Computed values

Q: What does PBEsol ΔSCF on r²SCAN+rVV10 geometries give for a surface Ir atom (bonded to 9 Ir, and to Ta of the adsorbate; level with the adsorbate-free surface's top heavy atom) beside intact adsorbed TaCl5 on clean (111) surface of iridium (adsorbate coverage of 0.98 per nm²) (remark: its lab check passed, but had no case like this)?
A: The Ir 4f7/2 core-level binding energy relative to E_F (calibrated against one experimental peak) is 60.46 eV and the E_B(Ir 4f7/2) − E_B(substrate Ir 4f7/2) is -0.35 eV.

Q: What does DFT-r2SCAN give for interstitial N in wurtzite ZnO [P63mc] (charge +1, Cs symmetry, atom: the defect's N, with 1 O and 2 Zn as neighbours)?
A: The single-atom spring constant k_max along the stiffest direction with all other atoms clamped is 56.5 eV/Å², the intermediate principal value of the onsite force-constant tensor Φ_ii (all other atoms clamped) is 9.97 eV/Å² and the minimum principal value of the onsite force-constant tensor Φ_ii (all other atoms clamped) is 1.89 eV/Å².

Task: estimate the PBEsol on r²SCAN+rVV10 geometries result for a shorted capacitor of polar (Pca21) Hf0.5Zr0.5O2 (111) between Ru(0001) electrodes (10 cation planes thick, ordered alloy, hcp Ru strained to fit the film, abrupt single-domain model, polarization counted from cubic fluorite) (remark: not checked against measurements).
Answer: electric field across the film thickness (negative when opposing the polarisation) 0.8 MV/cm

Task: estimate the HSE06 on r²SCAN+rVV10 geometries result for the polar Pca2₁ phase of ZrO2 with 12.5 cat.% Sb and compensating vacancies on 3.12% of O sites (no applied stress, Zr28Sb4O62 quasirandom supercell (one configuration), homogeneous reversal via polar-spacer layer interchange) (remark: not checked against measurements).
Answer: ferroelectric switching energy barrier 39.0 meV per formula unit

Task: estimate the vdW-DF2 result for SiH(NMe2)3 adsorbed on bare RuAl(110) (coverage 1.00 per nm², reacted: split into SiC6H18N3 (on Ru) and H (on Ru), 1 Si-H bond opened) (remark: the same calculation in r2SCAN+rVV10 missed its lab check; other products may be lower).
Answer: reactive chemisorption energy, gas-phase reference (negative = exothermic) -1.45 eV

Task: estimate the CCSD(T)//ωB97X-D3(BJ) result for gaseous CF3O (name: trifluoromethoxy radical) (remark: not checked against measurements; DFT may falsely share the charge between the ion's pieces).
Answer: adiabatic ionization energy (the cation is much stretched) 12.82 eV

Q: What does PBE0-D3(BJ)//ωB97X-D3(BJ) give for dissociative attachment (e + RhBr → Rh + Br⁻, gas phase) (remark: not checked against measurements; a ground state's spin is unsure; an atom's spin-orbit lowering may be too small)?
A: The thermochemical threshold E_th(0 K) is -0.17 eV.

Q: What does rev-vdW-DF2//r²SCAN+rVV10 give for benzotriazole adsorbed on diamond(100)-(2×1), with one H on each dimer atom (undissociated, 0.99 molecules/nm²) (remark: not checked against measurements)?
A: The ΔE_ads (negative means binding) is -0.51 eV.

Q: What does rev-vdW-DF2 with spin-orbit coupling give for a 5-layer stack of BN in Ab Bc Cb Bc Ab stacking (site order: bottom to top, uppercase = anion) (remark: not checked against measurements)?
A: The absolute K-point VBM position (referenced to the vacuum above) is -6.038 eV, the contribution of layer 1 from the bottom to the valence band maximum is 50 %, the contribution of layer 2 from the bottom to the valence band maximum is 0.00 %, the contribution of layer 3 from the bottom to the valence band maximum is 0.00 %, the contribution of layer 4 from the bottom to the valence band maximum is 0.00 % and the contribution of layer 5 from the bottom to the valence band maximum is 50 %.

Task: estimate the ωB97X-D3(BJ) result for the pre-reaction complex of the gas-phase protolysis TaF5 + (CH3)2NNH2 → Ta(CH3N(CH3)NH)F4 + HF (singlet spin state).
Answer: r_Ta–F (bond cleaved in the reaction) 1.90 Å, Ta-F Mayer bond order (bond broken by the reaction) 0.95, r_H–N (bond cleaved in the reaction) 1.02 Å, H-N Mayer bond order (bond broken by the reaction) 0.97, tantalum–nitrogen distance for the bond that the reaction forms 2.34 Å and MBO(Ta–N) for the bond formed during the reaction 0.48

Q: What does RPBE on rescaled rev-vdW-DF2 geometries give for subsurface interstitial B under the stepped Mo(321) surface (1.8 B atoms/nm², most stable site 2.15 to 4.3 Å deep) (remark: the same calculation in rev-vdW-DF2 missed its lab check on pure metals)?
A: The energy change on absorbing one boron atom from BH3 gas, leaving 3/2 H2 in the gas phase (negative if energy is released) is 0.55 eV and the energy difference ΔE with respect to B at the surface adsorption site is 1.56 eV.

Q: What does transition-state theory on rev-vdW-DF2//r²SCAN+rVV10 give for the reaction O-H* + Hf(NEtMe)4 → O-Hf(NEtMe)3* + HNEtMe (Hf(NEtMe)4 = tetrakis(ethylmethylamido)hafnium) at a full inhibitor layer of bis(dimethylamino)dimethylsilane (bound by SiMe2(NMe2)2 + H* → SiC4H12N* + C2H7N; 1.7 per nm²), less one molecule per cell, on amorphous HfO2 film surface with an areal OH density of 6.7/nm² (10 Pa gas pressure, 1.19 nm² cell) (remark: not checked against measurements; crowded by its periodic images; one patch of a glass that a learned potential made; other bonds change too; with estimated vibrations)?
A: The Arrhenius activation energy at 250 °C, relative to the adsorbed state is 0.13 eV and the log10 of the forward rate constant from the adsorbed state (s⁻¹) at 250 °C is 8.1.

Q: What does DFT-r2SCAN give for silicon-doped InP (F-43m) with a dopant concentration of 3.1×10²⁰ atoms/cm³ (1.56% of the phosphorus replaced) (neutral dopant repeated periodically, cell clamped at the dopant-free r2SCAN+rVV10 lattice, SO coupling ignored) (remark: not checked against measurements)?
A: The ΔE on doping of the lowest split VBM level is -0.278 eV, the spectral weight carried by the lowest component of the split valence band maximum is 16 %, the doping-induced shift of the second-lowest sublevel of the split valence band edge is 0.104 eV and the weight of the second-lowest split VBM level in the spectral function is 83 %.

Q: What does DD-PBE0 on r²SCAN geometries give for interstitial Cu in amorphous SiBCN containing 8% H (charge q = +1, E_F − E_VBM = E_g/2, mean of the per-cell minimum-energy sites) (remark: not checked against measurements; the glass is a bond-switching model; the guest binds to a flaw of the glass in some cells; the glass settled further in some cells)?
A: The insertion energy relative to an isolated Cu atom is -2.76 eV.

Q: What does HSE06 on r²SCAN geometries give for C-substituted Si3Ge (P-4m2, 6.25% of Ge atoms replaced, dopant density 7.5×10²⁰ cm⁻³) (ordered alloy, neutral dopants in a periodic supercell, undoped r2SCAN lattice parameters, without SOC) (remark: not checked against measurements)?
A: The number of delocalized host-band carriers per dopant atom is 0.00, the computed E_g (undoped host) is 0.907 eV and the computed doped-supercell band gap (filled to empty bands, sampled k-points) is 0.940 eV.

Task: estimate the harmonic transition-state theory on RPBE//rev-vdW-DF2 result for the dissociation of adsorbed CH3CH2CH2C into adsorbed CH3CH2CHC and adsorbed H on the Si-terminated (021) surface of C49-TiSi2 (indexed with a < c < b).
Answer: log10 of the rate constant of the forward reaction in s⁻¹ at 200 °C 0.3, log10 of the rate constant of the forward reaction in s⁻¹ at 300 °C 2.4, log10 of the rate constant of the forward reaction in s⁻¹ at 400 °C 3.9 and log₁₀(k_−1/s⁻¹), reverse step, per site with θ = 1 for each reacting adsorbate, T = 300 °C 5.2